PET-OMAD-S (machine-learned potential) gives Cd substituting for Ga in ZrAuGa2 in P4/mmm (1 in 16) a substitution energy of 0.7 eV.
r2SCAN+rVV10 predicts that a Cr_Ge center in monoclinic indium germanate (1/8 substitution) has a substitution energy of -0.6 eV.
DFT-r2SCAN gives a Pb_La center in hexagonal lanthanum oxide in P-3m1 (1/18 substitution) a substitution energy of 7.2 eV.
DFT-HSE06 predicts that a Nb_Ti center in Hf3TiAl8 in R3m (1/4 substitution) has a substitution energy of 0.1 eV.
r2SCAN-L predicts that Zn substituting for Ag in Y3Ag2Al in P4/mmm (1 in 8) (remark: doubtful: it includes the strain energy of another functional's geometry) has a substitution energy of -0.2 eV.
optB88-vdW predicts that Cu substituting for Au (11-fold site) in Au2Zn3Sn2 in P63/mmc (1 in 12) (remark: doubtful: it includes the strain energy of another functional's geometry) has a substitution energy of 0.4 eV.
r2SCAN+SOC predicts that a Pb_In center (site 4 of 4) in AuAgIn in P3m1 (1/16 substitution) (remark: doubtful: it includes the strain energy of another functional's geometry) has a substitution energy of 0.6 eV.
DFT-r2SCAN predicts that P substituting for As in Na3AlAs2 in Ibam (1 in 16) has a substitution energy of 0.0 eV.
PET-OMat-S (machine-learned potential) gives a Zn_Ga center in SrMgPd2Ga in I-4m2 (1/5 substitution) a substitution energy of 0.3 eV.
DFT-HSE06 gives a Cl_Se center in NpOSe in P4/nmm (1/8 substitution) (remark: doubtful: it includes the strain energy of another functional's geometry) a substitution energy of -5.3 eV.
DFT-r2SCAN gives a Ge_Sn center in SnInO4 in I-4m2 (1/5 substitution) a substitution energy of 0.1 eV.
DFT-PBEsol gives a Sn_Si center in nickel monosilicide in Pmmn (1/16 substitution) a substitution energy of 1.8 eV.
DFT-PBEsol predicts that a Sc_V center in D022 vanadium trialuminide (1/9 substitution) has a substitution energy of 0.0 eV.
vdW-DF-cx predicts that a Pb_Ru center in C54 RuAl2 (1/8 substitution) (remark: doubtful: it includes the strain energy of another functional's geometry) has a substitution energy of 6.0 eV.
vdW-DF2 predicts that an In_Zn center in Ba3Zn2P4 in C2/m (1/8 substitution) (remark: doubtful: it includes the strain energy of another functional's geometry) has a substitution energy of 0.7 eV.
MS1 gives Si substituting for N (site 1 of 3) in InGa5N3As3 in P3m1 (1 in 12) (remark: doubtful: it includes the strain energy of another functional's geometry) a substitution energy of 1.3 eV.
PET-MAD-S 1.6 (machine-learned potential) gives Mo substituting for Nb in HfNb2C3 in P-3m1 (1 in 8) a substitution energy of 1.5 eV.
rVV10 predicts that B substituting for Ge (site 2 of 3) in SnGe3Te4 in Pm (1 in 12) has a substitution energy of 2.7 eV.
DFT-r2SCAN gives a Sn_P center (site 5 of 6) in InGa4BP6 in P3m1 (1/24 substitution) (remark: doubtful) a substitution energy of 2.5 eV.
DFT (LDA) gives a Bi_Se center (site 2 of 3) in Ta2PdSe6 in C2/m (1/18 substitution) (remark: doubtful: it includes the strain energy of another functional's geometry) a substitution energy of 1.8 eV.
SCAN+rVV10 predicts that a Pb_Au center (site 4 of 4) in Ba2Au5As3 in C222 (1/15 substitution) (remark: doubtful: it includes the strain energy of another functional's geometry) has a substitution energy of 0.5 eV.
DFT-HSE06 gives a Cl_Se center (site 2 of 3) in Cd2Zn4S3Se3 in Pm (1/6 substitution) (remark: doubtful: it includes the strain energy of another functional's geometry) a substitution energy of 1.3 eV.
r2SCAN+SOC gives a Ti_Zr center in Zr2MoGe2 in P4/mbm (1/12 substitution) (remark: doubtful: it includes the strain energy of another functional's geometry) a substitution energy of 0.6 eV.
DFT-PBEsol predicts that a Be_Co center in Co2ZrSi2 in I4/mmm (1/10 substitution) has a substitution energy of 1.0 eV.
DFT-HSE06 gives a vanadium-for-Ti substitution in TiPdGe in P31m (1/9 substitution) a substitution energy of 1.3 eV.
r2SCAN+rVV10 gives a Mg_Al center in Zr3AlC2 MAX phase in P63/mmc (1/6 substitution) a substitution energy of 1.1 eV.
DFT-PBEsol predicts that a P_N center (site 3 of 3) in Ti2Nb2CN3 in P4mm (1/12 substitution) has a substitution energy of 3.7 eV.
MACE-MPA-0 (machine-learned potential) gives a Ba_Rb center in Rb2CdFCl3 in Immm (1/10 substitution) a substitution energy of -2.1 eV.
OFR2 predicts that a Sn_Al center (next to 12 Al) in Cu2Al5 in R-3m (1/35 substitution) (remark: doubtful: it includes the strain energy of another functional's geometry) has a substitution energy of 1.1 eV.
MACE-MPA-0+D3(BJ) (machine-learned potential) predicts that Si substituting for Ga (site 2 of 2) in Ga3Al2B3P8 in P222 (1 in 6) has a substitution energy of 0.0 eV.
r2SCAN+SOC predicts that an Y_W center in ditungsten boride in I4/mcm (1/16 substitution) has a substitution energy of 2.0 eV.
r2SCAN+SOC predicts that a Li_Cu center (next to 3 Cu and 3 Si) in Ca2Cu4SiGe in P-3m1 (1/16 substitution) (remark: doubtful: it includes the strain energy of another functional's geometry) has a substitution energy of 0.1 eV.